{"compound": "reaction of Sn(CH₃)₄ with N₂H₄ to form Sn(NH₂NH)(CH₃)₃ and CH₄ in the gas phase", "method": "ωB97M-V//ωB97X-D3(BJ)", "298 K reaction enthalpy [kJ mol⁻¹]": -23.1, "Gibbs free energy change for the reaction at 100 °C and 1 bar [kJ mol⁻¹]": -21.9, "Gibbs free energy change for the reaction at 200 °C and 1 bar [kJ mol⁻¹]": -21.3, "Gibbs free energy change for the reaction at 300 °C and 1 bar [kJ mol⁻¹]": -20.7, "Gibbs free energy change for the reaction at 400 °C and 1 bar [kJ mol⁻¹]": -20.0}
{"compound": "Y₂O₃ with an amorphous structure", "system": "reaction Y-O + H2 → Y-H + H-O of one molecule with one Y-O bond, for one 2.49 Å Y–O linkage taken as typical, its attacked Y having 5 bonds to O and its outgoing O bridging 4 Y at 102°, 114° and 115° to the linkage", "method": "PBE0-D3(BJ) on r2SCAN+rVV10 geometries", "remark": "the same calculation in r2SCAN+rVV10 missed its lab check on reaction energies; a learned potential made the glass; other bonds change too; the search is unsure in glasses with a metal; the molecule falls apart with no barrier", "energy change on reaction, starting from the free gas and the gas-free glass (negative when favoured) [eV]": 0.48}
{"compound": "amorphous 5:1:6 indium-gallium-zinc oxide", "system": "In atom (bonded to 5 O; 3.17 Å from the defect) at interstitial H (charge -1; as a hydroxyl; nearest metals Zn at 2.2 Å, Zn at 2.4 Å, In at 2.5 Å, Zn at 2.7 Å and In at 2.7 Å)", "method": "LAK on r2SCAN geometries", "remark": "such values missed their lab check, which had only other elements; a learned potential made the glass; it may ionize in a larger cell; metals trap two of the electrons, and in HSE06 such forms are almost never as stable as charge +1", "¹¹⁵In quadrupolar coupling constant C_Q [MHz]": -230}
{"compound": "4H-carborundum", "space_group": "P6₃mc, No. 186", "system": "complex of a Be dopant on a Si site and a N dopant on a C site, charge-state-specific ground-state geometry", "method": "DFT (r2SCAN)", "remark": "not checked against measurements", "minimum principal component of the elastic dipole tensor for q = 0 (positive = expansive) [eV]": -10.0, "intermediate eigenvalue of the elastic dipole tensor in charge state 0 (positive for lattice expansion) [eV]": -3.9, "largest principal value of the elastic dipole tensor in charge state 0 (positive for lattice expansion) [eV]": -2.6}
{"compound": "wurtzite AlN", "space_group": "P63mc", "system": "O on N's site next to Si on Al's site, charge -1, spin 1/2, about Cs symmetry, nucleus: Al with 4 N at 1.86 to 1.89 Å, 3.04 Å from the atom with the most spin, mean of 2 alike", "method": "r2SCAN on HSE06 geometries", "remark": "the isotropic part lacks core polarization", "²⁷Al isotropic hyperfine coupling constant [MHz]": 24.6, "²⁷Al anisotropic hyperfine constant b (A∥ = a + 2b) [MHz]": 0.99}
{"compound": "unsupported 6-cation-layer Hf₀.₅Zr₀.₅O₂ (001) slab cleaved from the monoclinic P21/c phase", "system": "Hf and Zr in alternate planes, 2×1 cell, bare, doped with 1 Ta for Hf and 1 N for O per 53 Å² cell, dopants in the outermost cation layer at the face with the lower vacuum level before doping", "method": "r2SCAN+rVV10", "remark": "not checked against measurements", "Ta incorporation energy (source: monoclinic TaON, sink: monoclinic HfO₂) [eV per Ta]": -0.134, "change in vacuum level difference upon doping (initially higher-E_vac face minus initially lower-E_vac face) [eV]": 0.39}
{"compound": "AlSb (aluminium antimonide)", "system": "N dopant on a Sb site, q = -1, 1 unpaired spin, defect density 1e20 cm⁻³, RTA at 300 K without phonon-carrier scattering", "method": "r2SCAN + T-matrix and Boltzmann transport", "remark": "this method missed its lab check on dopants that give free carriers; the defect's scattering is probably a little low; leaves out scattering by the defect's spin or reorientation", "frequency below which phonons contribute 50% of κL [THz]": 1.1, "MFP at the 50% point of the phonon thermal conductivity accumulation function [nm]": 470}
{"compound": "bare Ag(111) surface", "system": "reaction ZnEt2 → ZnEt* + Et* (dissociative adsorption), A = 1.15 nm² per surface cell", "method": "r2SCAN+rVV10", "remark": "this method missed its lab check on barriers", "barrier height referenced to the adsorbed state [eV]": 0.40, "ETS relative to separated reactants [eV]": -0.59, "activation energy of the reverse reaction [eV]": 0.09, "ΔE‡_overall, largest rise from any state to a subsequent one [eV]": 0.40}
{"compound": "interstitial O near the amorphous Al₂O₃/β-Ga₂O₃(2̄01) interface", "system": "4.2 Å into the β-Ga2O3 from interface 1, bonded to 2 O at charge +2, bonded to 3 Ga at charge -2", "method": "hybrid DFT (HSE06)", "remark": "one site in one model; a metastable level; not converged with the cell's size; this method missed its lab check", "(-1/-2) trap energy level above the β-Ga₂O₃ valence band (ET − EV) [eV]": 2.76, "transition level below conduction band of β-Ga2O3 (-1/-2) [eV]": 1.43, "Et − Ev (-1/-2), a-Al₂O₃ [eV]": 2.07, "trap depth below the conduction band of amorphous Al₂O₃, -1/-2 transition [eV]": 3.37}
{"compound": "RuAl (ruthenium monoaluminide)", "space_group": "Pm3̄m, No. 221", "system": "freestanding [110]-oriented nanowire, 1.83 nm in diameter,, Al₄₂Ru₄₂ per period, 84 atoms in total", "method": "RPBE on rescaled r2SCAN geometries", "remark": "not checked against measurements", "formation energy per atom relative to the parent bulk crystal at 0 K [eV per atom]": 0.435, "(E − E_bulk)/A at 0 K (A the nominal surface area) [J m-2]": 2.35}
{"compound": "rhombohedral YOF", "space_group": "R-3m", "system": "Nb on Y's site", "method": "DD-RSH-CAM", "nearest-neighbor Nb-O distance (charge state -2) [angstrom]": 2.06, "magnitude of the Nb displacement from its lattice site for defect charge -2 [angstrom]": 0.86, "nearest-neighbor Nb-O distance (charge state -3) [angstrom]": 2.17, "magnitude of the Nb displacement from its lattice site for defect charge -3 [angstrom]": 0.90, "nearest-neighbor Nb-O distance (charge state -4) [angstrom]": 2.07, "magnitude of the Nb displacement from its lattice site for defect charge -4 [angstrom]": 0.76}
{"compound": "Na at the Σ9 (114)[1-10] symmetric tilt grain boundary in bcc Mo", "system": "one solute atom per 0.84 nm²", "method": "RPBE", "remark": "only its sign in r2SCAN was checked against measurements", "change in ideal work of separation per segregant atom, Rice-Wang thermodynamic model, segregant at its most favourable site on either fracture surface (negative if embrittling) [eV]": -2.38}
{"compound": "Ge–Ge bond oxidation in GeH₂(OH)-GeH₃ (a germanium cluster model) by H₂SO₅ in aqueous solution", "system": "multi-step oxidation pathway, 3 extra explicit waters, 1 mol L⁻¹ pre-associated etchant", "method": "ωB97M-V/C-PCM//B3LYP-D4", "remark": "this method missed its lab check; the change with temperature is unreliable; B3LYP-D4 and ωB97M-V disagree, so the saddle may be misplaced; probably too high, as this functional overestimates saddles with a long O-O bond; ωB97M-V's barriers for Ge and SiGe are far above those from measured etch rates", "lg(k/s⁻¹) per bond from Eyring theory at 80 °C and c(preassociated etchant) = 1 mol/L": -7.9, "lg(k/s⁻¹) per bond from Eyring theory at 130 °C and c(preassociated etchant) = 1 mol/L": -6.3}
{"compound": "C11b MoSi₂ with Si substituted on Mo sites at the (114)[11̄0] symmetric tilt grain boundary", "system": "areal concentration: one antisite defect in every 0.81 nm²", "method": "DFT (r2SCAN)", "remark": "not checked against measurements", "minimum segregation energy over all sites, relative to a substitutional site in bulk MoSi₂ (negative if bound) [eV]": -2.36}
{"compound": "α-cristobalite SiO2(101) with 4.9 single silanols per nm²", "system": "band of the rock of CH3 bonded to N (mixed with the antisymmetric N-C stretch of CH3 bonded to N; the 4th highest in wavenumber of 4 such; 4 modes per cell) at the reacting site after the step O-H* + SiMe2(NMe2)2 → O-SiMe(NMe2)2* + CH4, 1.6 nm² cell", "method": "DFT-PBEsol", "remark": "such values missed their lab check in r2SCAN+rVV10; the product may have lower forms", "intensity-weighted mean harmonic frequency [1/cm]": 1062}
{"compound": "SiHCl₃* dissociation to SiHCl₂* + Cl* on the (111) face of Si-terminated CoSi₂ carrying 3.6 CO per nm²", "system": "in-plane cell area 1.12 nm²", "method": "rev-vdW-DF2", "d(Cl–Si) at the transition state for the bond being cleaved [angstrom]": 2.76, "modulus of the imaginary harmonic frequency of the transition structure on a rigid slab [1/cm]": 86, "Bader charge on the adsorbate in the transition state (net) [e]": -0.61, "ZPE difference between transition state and initial state [eV]": -0.11}
{"compound": "TiSi₂ (titanium disilicide)", "space_group": "Fddd, No. 70", "system": "single additional P atom, on the Si sublattice, displacing the host Si, axes ordered a < b < c", "method": "DFT-PBEsol", "remark": "not checked against measurements; a lower pair with a displaced host atom isn't counted; a host atom left its site as it relaxed; probably only metastable against splitting into two defects", "formation energy relative to the most stable P site in the extreme Ti-rich limit, where a native defect has zero formation energy [eV]": 3.51, "formation energy relative to the most stable P site in the extreme Si-rich limit, where a native defect has zero formation energy [eV]": 1.75, "formation energy above that of the most favorable P site, for chemical potentials at the middle of their allowed range [eV]": 2.63}
{"compound": "single Cu adatom at a close-packed step of V(110)", "method": "r2SCAN+rVV10", "remark": "this method missed its lab check on barriers; the program warned about an electronic state", "Ed on the upper terrace (hop mechanism) [eV]": 0.290, "Ea for step descent by hopping (initial state at the upper step edge) [eV]": 1.022, "Ehrlich-Schwoebel (ES) barrier, hopping mechanism, as descent saddle minus terrace saddle [eV]": 0.905, "activation energy for step descent via the exchange mechanism, starting at the upper edge [eV]": 0.386, "Ehrlich-Schwoebel (ES) barrier, exchange mechanism, as descent saddle minus terrace saddle [eV]": 0.268}
{"compound": "Mg substituting for Al at the coincidence interface of Al-terminated θ-CuAl2(001) with two sheets of graphene", "system": "1 solute per 1.08 nm², 3:20 surface-cell coincidence, twist 15°, graphene strain 3.5% and -0.4%", "method": "RPBE+D4", "remark": "the same calculation in r2SCAN missed its lab check; an idealized interface, with no sites tried inside the graphene; its dispersion energy is unsure; its electronic state is unsure", "ΔW_sep per solute atom (Rice-Wang), solute on the CuAl₂ fracture surface, negative for embrittlement [eV]": 0.05}
{"compound": "MgZn7Se8", "space_group": "F-43m", "system": "Re on Zn's site, an ordered alloy, on the 4b site with 4 Se neighbours at a mean 2.47 Å", "method": "hybrid DFT (HSE06)", "ZPL (e⁻ capture at q = +2) [eV]": 1.95, "relaxation energy for electron capture in charge state +2 [eV]": 0.23, "avg. phonon energy (e⁻ capture at q = +2) [meV]": 23, "Huang–Rhys factor (lower bound) for electron capture in the +2 charge state": 9.7, "classical activation energy for non-radiative electron capture by a centre of charge +2 [eV]": 3.25, "free-to-bound emission peak (radiative electron capture, initial q = +2) [eV]": 1.72}
{"compound": "HCHO adsorbed on Al/Cu-terminated θ-CuAl2(101)", "method": "r2SCAN+rVV10//rev-vdW-DF2", "remark": "the same calculation in rev-vdW-DF2 missed its lab check", "ΔE_ads (negative for stable adsorption) [eV]": -1.81, "formation energy w.r.t. CH₄(g) + H₂O(g) + H₂(g) [eV]": 0.80}
{"compound": "clean β-Ga₂O₃(010) surface", "system": "Cl atom (in Cl3Hf; bonded to Hf) of reacted HfCl4 (split into Cl3Hf (on Ga and O) and Cl (on Ga)), surface concentration Γ = 0.73 nm⁻²", "method": "PBEsol ΔSCF on r2SCAN+rVV10 geometries", "remark": "not checked against measurements; the surface is metastable, as it has a lower form; other products may be lower", "Cl 2p3/2 XPS chemical shift referenced to the Cl atom bonded to Hf in the free HfCl₄ molecule [eV]": -2.35}
{"compound": "tetragonal SrTiO3", "space_group": "I4/mcm", "system": "Na on Sr's site next to Sc on Ti's site, charge -1, spin 1/2, about C1 symmetry, nucleus: Sr with 12 O at 2.63 to 2.88 Å, 2.87 Å from the atom with the most spin", "method": "PBEsol on HSE06 geometries", "remark": "this charge is never the stable one; some of the distortion may be the host's own", "⁸⁷Sr quadrupole coupling e²Qq/h [MHz]": 8.11, "Voronoi atomic spin population ρ [electrons]": -0.001}
{"compound": "nitrogen vacancy near the HfO₂/GaN(0001) interface", "system": "in GaN, 6.2 Å from interface 2 (GaN (0001̄), N face, against HfO₂), 4 Ga neighbours", "method": "hybrid DFT (HSE06)", "remark": "one site in one model", "net magnetic moment (spin only) in charge state -1 [Bohr magnetons]": 0.00, "R_min(Ga-Ga) across the vacancy (charge -1) [angstrom]": 2.66}